[HSE06 on r²SCAN geometries] a-InGaZnO (In:Ga:Zn = 1:3:2), O atom (bonded to 1 In and 2 Ga; 3.37 Å from the defect) at interstitial H (charge -1; as a hydroxyl; nearest metals Zn at 2.5 Å, In at 2.7 Å, Ga at 2.8 Å, In at 2.8 Å and In at 3.0 Å) (remark: such values missed their lab check; a learned potential made the glass; metals trap two of the electrons, and in HSE06 such forms are almost never as stable as charge +1; includes a lasting rearrangement of the glass): quadrupole coupling C_Q of ¹⁷O = 5.22 MHz
[r2SCAN] amorphous In-Zn-O with In:Zn = 1:1, O atom (bonded to 1 In and 3 Zn at 1.95 to 2.36 Å), defect-free, quenched sample 1 (remark: such values missed their lab check; a learned potential made the glass): quadrupole coupling C_Q of ¹⁷O = -1.49 MHz, field-gradient asymmetry η = 0.44
[LAK on r²SCAN geometries] amorphous Ga-Zn oxide (Ga:Zn = 1:2), O atom (neighbours Ga at 1.86 Å (which has 4 O), Zn at 2.01 Å (4 O), Zn at 2.01 Å (4 O), Zn at 2.18 Å (4 O); 2.73 Å from the defect) at an O vacancy (charge +2; the missing O was bonded to 4 Zn; nearest metals Zn at 2.1 Å, Zn at 2.4 Å, Zn at 2.5 Å, Zn at 2.9 Å and Ga at 3.0 Å) (remark: such values missed their lab check; a learned potential made the glass; includes a lasting rearrangement of the glass; the sign means little, as η is near 1): quadrupole coupling C_Q of ¹⁷O = 2.62 MHz, field-gradient asymmetry η = 0.89
[HSE06 on r²SCAN geometries] amorphous In-Zn oxide (In:Zn = 1:5), O atom (bonded to 4 Zn; 2.76 Å from the defect) at an O vacancy holding one H (charge +1; as H on metal; the missing O was bonded to 1 In and 4 Zn; nearest metals Zn at 1.8 Å, Zn at 2.2 Å, In at 2.2 Å, Zn at 2.6 Å and Zn at 2.7 Å) (remark: such values missed their lab check; a learned potential made the glass): quadrupole coupling C_Q of ¹⁷O = 2.03 MHz
[HSE06 on r²SCAN geometries] amorphous In-Ga-O with In:Ga = 1:1, O atom (bonded to 1 In and 2 Ga; 3.19 Å from the defect) at an O vacancy holding one H (charge -1; as H on metal; the missing O was bonded to 2 In and 1 Ga; nearest metals Ga at 1.7 Å, In at 2.3 Å, In at 2.4 Å, Ga at 3.1 Å and In at 3.2 Å) (remark: such values missed their lab check; a learned potential made the glass; metals trap two of the electrons, and in HSE06 such forms are almost never as stable as charge +1): quadrupole coupling C_Q of ¹⁷O = 4.51 MHz
[LAK on r²SCAN geometries] amorphous In-Zn-O with In:Zn = 1:2, O atom (bonded to 1 In and 3 Zn; 3.45 Å from the defect) at an O vacancy (charge +2; the missing O was bonded to 1 In and 3 Zn; nearest metals In at 2.3 Å, Zn at 2.4 Å, Zn at 2.5 Å, Zn at 2.7 Å and Zn at 3.3 Å) (remark: such values missed their lab check; a learned potential made the glass): quadrupole coupling C_Q of ¹⁷O = -1.29 MHz
[r²SCAN with semicore states] glassy Ga2O3, O atom (bonded to 3 Ga at 1.85 to 1.92 Å) (the lower in coupling of 2 such), defect-free, quenched sample 2 (remark: such values missed their lab check; a learned potential made the glass): quadrupole coupling C_Q of ¹⁷O = 5.64 MHz
[r2SCAN] low-density amorphous structure of InGaZnO4 at 5.24 grams per cubic centimetre, O atom (bonded to 1 In, 1 Ga and 1 Zn; 3.26 Å from the defect) at interstitial H (charge +1; as a hydroxyl; nearest metals Zn at 2.6 Å, Zn at 2.6 Å, In at 2.8 Å, In at 2.9 Å and Ga at 3.2 Å) (remark: such values missed their lab check; a learned potential made the glass): quadrupole coupling C_Q of ¹⁷O = -5.32 MHz, field-gradient asymmetry η = 0.75
[LAK on r²SCAN geometries] amorphous In-Ga-Zn oxide (In:Ga:Zn = 3:1:2), O atom (bonded to 2 In, 1 Ga and 1 Zn at 1.81 to 2.32 Å), defect-free, quenched sample 7 (remark: such values missed their lab check; a learned potential made the glass): quadrupole coupling C_Q of ¹⁷O = -3.16 MHz
[r2SCAN] glassy In2O3, O atom (bonded to 4 In; 2.95 Å from the defect) at an O vacancy (charge +2; the missing O was bonded to 4 In; nearest metals In at 2.0 Å, In at 2.4 Å, In at 2.5 Å, In at 2.7 Å and In at 3.2 Å) (remark: such values missed their lab check; a learned potential made the glass; includes a lasting rearrangement of the glass): quadrupole coupling C_Q of ¹⁷O = -1.96 MHz, field-gradient asymmetry η = 0.46
[HSE06 on r²SCAN geometries] amorphous Ga-Zn-O with Ga:Zn = 2:1, O atom (bonded to 1 Ga and 2 Zn at 1.79 to 1.89 Å), defect-free, quenched sample 1 (remark: such values missed their lab check; a learned potential made the glass): quadrupole coupling C_Q of ¹⁷O = 5.20 MHz
[HSE06 on r²SCAN geometries] a-InGaZnO (In:Ga:Zn = 10:1:1), O atom (bonded to 3 In and 1 Ga at 1.85 to 2.42 Å), defect-free, quenched sample 4 (remark: such values missed their lab check; a learned potential made the glass): quadrupole coupling C_Q of ¹⁷O = -2.45 MHz
[LAK on r²SCAN geometries] amorphous In-Ga-Zn oxide (In:Ga:Zn = 5:1:3), O atom (bonded to 3 In; 3.58 Å from the defect) at interstitial H (charge -1; as a hydroxyl; nearest metals Zn at 2.7 Å, In at 2.8 Å, In at 2.8 Å, In at 2.8 Å and Zn at 2.9 Å) (remark: such values missed their lab check; a learned potential made the glass; it may ionize in a larger cell; metals trap two of the electrons, and in HSE06 such forms are almost never as stable as charge +1; includes a lasting rearrangement of the glass): quadrupole coupling C_Q of ¹⁷O = 4.31 MHz
[HSE06 on r²SCAN geometries] amorphous In-Ga-Zn oxide (In:Ga:Zn = 4:2:3), O atom (bonded to 4 In; 2.56 Å from the defect) at interstitial H (charge -1; as a hydroxyl; nearest metals Zn at 2.5 Å, In at 2.7 Å, In at 2.7 Å, In at 2.9 Å and Ga at 3.1 Å) (remark: such values missed their lab check; a learned potential made the glass; it may ionize in a larger cell; metals trap two of the electrons, and in HSE06 such forms are almost never as stable as charge +1): quadrupole coupling C_Q of ¹⁷O = -2.24 MHz
[LAK on r²SCAN geometries] amorphous In-Zn-O with In:Zn = 1:3, O atom (bonded to 4 Zn; 3.22 Å from the defect) at an O vacancy (charge 0; the missing O was bonded to 1 In and 3 Zn; nearest metals Zn at 1.4 Å, Zn at 1.8 Å, In at 2.0 Å, Zn at 2.5 Å and Zn at 3.1 Å) (remark: such values missed their lab check; a learned potential made the glass; the structure isn't a minimum in HSE06): quadrupole coupling C_Q of ¹⁷O = -1.36 MHz
[LAK on r²SCAN geometries] amorphous In-Ga oxide (In:Ga = 3:1), O atom (bonded to 4 In; 3.97 Å from the defect) at interstitial H (charge -1; as a hydroxyl; nearest metals Ga at 2.5 Å, In at 2.6 Å, In at 2.9 Å, Ga at 3.0 Å and In at 3.1 Å) (remark: such values missed their lab check; a learned potential made the glass; metals trap two of the electrons, and in HSE06 such forms are almost never as stable as charge +1): quadrupole coupling C_Q of ¹⁷O = 1.68 MHz
[LAK on r²SCAN geometries] a-InGaZnO (In:Ga:Zn = 2:1:1), O atom (bonded to 1 In and 3 Zn; 3.12 Å from the defect) at an O vacancy (charge +2; the missing O was bonded to 2 In, 1 Ga and 1 Zn; nearest metals In at 2.1 Å, Zn at 2.4 Å, Ga at 2.4 Å, In at 2.7 Å and In at 3.5 Å) (remark: such values missed their lab check; a learned potential made the glass; the structure isn't a minimum in HSE06): quadrupole coupling C_Q of ¹⁷O = -3.37 MHz
[LAK on r²SCAN geometries] amorphous In-Zn-O with In:Zn = 5:1, O atom (bonded to 3 In; to 3 In and 1 Zn without the defect; 2.67 Å from the defect) at interstitial H (charge -1; as H on metal; nearest metals In at 1.9 Å, In at 2.0 Å, In at 2.7 Å, In at 2.9 Å and In at 3.4 Å) (remark: such values missed their lab check; a learned potential made the glass; usually not the lowest form at this charge; includes a lasting rearrangement of the glass; the sign means little, as η is near 1): quadrupole coupling C_Q of ¹⁷O = -3.94 MHz
[r2SCAN] amorphous In-Zn-O with In:Zn = 2:1, O atom (bonded to 2 In and 1 Zn; 3.98 Å from the defect) at an O vacancy holding one H (charge -1; as H on metal; the missing O was bonded to 3 In; nearest metals In at 1.5 Å, In at 2.1 Å, In at 2.4 Å, Zn at 2.4 Å and In at 3.6 Å) (remark: such values missed their lab check; a learned potential made the glass; it may ionize in a larger cell; metals trap two of the electrons, and in HSE06 such forms are almost never as stable as charge +1; includes a lasting rearrangement of the glass): quadrupole coupling C_Q of ¹⁷O = -3.73 MHz, field-gradient asymmetry η = 0.61
[LAK on r²SCAN geometries] a-InGaZnO (In:Ga:Zn = 3:2:1), O atom (bonded to 1 In, 1 Ga and 1 Zn at 1.81 to 2.07 Å), defect-free, quenched sample 2 (remark: such values missed their lab check; a learned potential made the glass): quadrupole coupling C_Q of ¹⁷O = 3.58 MHz
[LAK on r²SCAN geometries] amorphous In-Ga-Zn oxide (In:Ga:Zn = 1:1:2), O atom (bonded to 1 Ga and 2 Zn; to 1 In, 1 Ga and 2 Zn without the defect; 2.45 Å from the defect) at an O vacancy (charge +2; the missing O was bonded to 1 In, 1 Ga and 2 Zn; nearest metals Zn at 2.4 Å, Zn at 2.4 Å, Ga at 2.6 Å, Zn at 3.3 Å and Ga at 3.4 Å) (remark: such values missed their lab check; a learned potential made the glass; includes a lasting rearrangement of the glass): quadrupole coupling C_Q of ¹⁷O = 4.19 MHz
[LAK on r²SCAN geometries] a-InGaZnO (In:Ga:Zn = 1:4:1), O atom (bonded to 3 Ga and 1 Zn; 2.67 Å from the defect) at interstitial H (charge +1; as a hydroxyl; nearest metals Ga at 2.3 Å, Zn at 2.5 Å, Ga at 2.5 Å, Ga at 2.5 Å and Zn at 2.8 Å) (remark: such values missed their lab check; a learned potential made the glass): quadrupole coupling C_Q of ¹⁷O = 1.99 MHz
[LAK on r²SCAN geometries] a-InGaZnO (In:Ga:Zn = 3:1:1), O atom (of a hydroxyl; neighbours In at 2.14 Å (which has 6 O), In at 2.17 Å (6 O); H at 0.968 Å; 0.97 Å from the defect) at interstitial H (charge -1; as a hydroxyl; nearest metals In at 2.7 Å, In at 2.8 Å, In at 2.9 Å, Ga at 2.9 Å and Zn at 3.1 Å) (remark: such values missed their lab check; a learned potential made the glass; it may ionize in a larger cell; metals trap two of the electrons, and in HSE06 such forms are almost never as stable as charge +1; includes a lasting rearrangement of the glass): quadrupole coupling C_Q of ¹⁷O = -7.18 MHz, field-gradient asymmetry η = 0.72
[HSE06 on r²SCAN geometries] a-InGaZnO (In:Ga:Zn = 2:1:2), O atom (bonded to 2 In, 1 Ga and 1 Zn; 3.77 Å from the defect) at interstitial H (charge +1; as a hydroxyl; nearest metals Ga at 2.3 Å, Ga at 2.3 Å, Zn at 2.7 Å, In at 2.8 Å and Zn at 3.0 Å) (remark: such values missed their lab check; a learned potential made the glass; the sign means little, as η is near 1): quadrupole coupling C_Q of ¹⁷O = 2.35 MHz